IrAlO4 (P21/c); MACE-MPA-0 (machine-learned potential); elastic Debye temperature 505.2 K
Mo7 Ni1 (Im-3m, no. 229); PBEsol; density of states within about 0.4 eV of the Fermi level 0.901 states/eV per atom
(11-20) Sc1 Se2 Y1 surface (P-3m1, no. 164), slab thickness = 9.5 Å; r²SCAN+SOC; density of states within about 0.2 eV of the Fermi level 0.729 states/eV per atom
(10-10) Cu1 Ga1 Mn1 surface (P-62m, no. 189), slab thickness = 8.1 Å; PBEsol; density of states within about 0.2 eV of the Fermi level 0.637 states/eV per atom; spin polarisation near the Fermi level -45.07 %; largest spin moment on one atom 3.432 μB
Ag1 I1 Mg2 O6 (R3, no. 146), Cu incorporated on the Ag sublattice, on 1 of 4 sublattice sites; PBEsol+U; computed widest gap near the Fermi level 1.987 eV; computed gap between filled and empty levels 0.351 eV
In4Se3S (P2/m), sheet, 2 layers; rVV10; ionization energy 5.8 eV
PtCo3Ni (Cm); PBEsol+DMFT; largest lasting moment of a d shell in the paramagnet 1.159 μB; largest instantaneous moment of a d shell 1.753 μB; mass enhancement of the quasiparticles 2.728
HfTi2VSe8 (P2/m), sheet, 1 layer; r2SCAN; computed band gap 0.0 eV
Au2CuZn4 (R-3m), (0001) surface, 13.6 Å film; HSE06; computed band gap 0.0 eV
Au2 Ba5 Ga1 (I4/mcm, no. 140), neutral Ba vacancy (8-fold site), 32 atoms per supercell; HSEsol; density of states within about 0.4 eV of the Fermi level 0.802 states/eV per atom
(010) Pt5 Rh6 Ta1 surface (Cmmm, no. 65), slab thickness = 17.4 Å; r²SCAN+SOC; density of states within about 0.2 eV of the Fermi level 1.143 states/eV per atom
Br2 Cl1 Cs3 (P-3m1, no. 164), neutral Br antisite on the Cl site, relative to the pure elements, supercell of 24 atoms; LDA (remark: doubtful: it includes the strain energy of another functional's geometry); formation energy 0.0 eV
CsZnI3 (C2/m); LDA; computed smallest direct gap 2.872 eV
wurtz-stannite Ag2CdGeS4, Si incorporated on the Ge sublattice, on 1 of 4 sublattice sites; PET-OMat-S (machine-learned potential); substitution energy -0.9 eV
Na1 O7 P2 Y1 (P2_1, no. 4); B3LYP; computed widest gap near the Fermi level 7.420 eV; computed gap between filled and empty levels 7.420 eV
Bi2 O2 Te1 (I4/mmm, no. 139), Lu incorporated on the Bi sublattice, on 1 of 10 sublattice sites; PBEsol; substitution energy -4.8 eV